Calculated properties

Within r2SCAN+U, La3Mn4CmO12 (Pm, No. 6) is found to have a size of the spin moment per manganese atom with spin-orbit interaction included of 3.42 μB, an abs(ms) on Cm (SOC) of 6.23 μB and a net spin magnetic moment including spin–orbit interaction of 9.16 μB per formula unit.